DFT results

## Cu3ZnN (Pm-3m)
GGA-PBEsol results
bulk elastic modulus: 148 GPa